First-principles data

formula	symmetry	theory	energy of formation [eV per atom]
calcium platinum silicide (CaPtSi)	P2$_{1}$3, #198	GGA-PBE	-0.98
LuPd3S4	Pm-3n	GGA-PBE	-0.84
NbOTe	Pmmn, #59	r2SCAN+rVV10	-1.43
copper manganese tin telluride (Cu$_{2}$MnSnTe$_{4}$)	I$\bar{4}$2m, #121	r²SCAN	-0.27
FeH$_{2}$O$_{4}$Sc	Fdd2, #43	r²SCAN	-2.09
Cs3As	I4/mcm	r2SCAN+rVV10	-0.35
Pd$_{4}$SSe$_{3}$	P4$_{2}$/nmc, #137	r²SCAN	-0.38
Lu$_{2}$O$_{4}$SSi	P4/nmm, #129	GGA-PBE	-2.88
NaYS2	R-3m	HSEsol	-2.08
radium gallium telluride (RaGa$_{2}$Te$_{4}$)	I$\bar{4}$, #82	r2SCAN+rVV10	-0.84
cesium lithium tin arsenide (CsLiSnAs$_{2}$)	I$\bar{4}$m2, #119	r2SCAN+rVV10	-0.60
Rb2Be4SiAs2	P2/m	r2SCAN+rVV10	-0.20